According to r2SCAN meta-GGA, an O atom (bonded to 3 In and 1 Zn; 3.95 Å from the defect) at an O vacancy holding two H (charge 0; as two H on metals; the missing O was bonded to 1 In, 2 Ga and 1 Zn; nearest metals Ga at 1.7 Å, Zn at 1.8 Å, In at 2.2 Å, Ga at 3.1 Å and In at 3.7 Å) in amorphous multicomponent oxide with In, Ga and Zn cations in a mole ratio of 2:1:1 (remark: not checked against measurements; a learned potential made the glass; with the core hole its sign may differ) has an initial-state O 1s binding-energy shift (relative to its element's mean in the defect-free film) of -0.09 eV and an initial-state O 1s binding-energy shift (relative to the same atom without the defect) of 0.00 eV.

According to DFT-LDA, perovskite SrZrO3 with 2 Nb for Zr and 1 Sr vacancy in 8 formula units (lowest arrangement found, stress-free, space group P1, pseudocubic axes a ≤ b ≤ c, single domain at 0 K and fixed strain) (remark: not checked against measurements; the cell is polar, so this may be a frozen ferroelectric's response) has a permittivity between fields of ±1 MV/cm (along b) of 47.1, a polarization induced by 1 MV/cm (along b, in the stiffer sense) of 4.07 μC/cm², an energy density stored at 1 MV/cm (along b, in the stiffer sense) of 2.05 J/cm³, a polarization induced by 1 MV/cm (along b, in the softer sense) of 4.09 μC/cm² and an energy density stored at 1 MV/cm (along b, in the softer sense) of 2.05 J/cm³.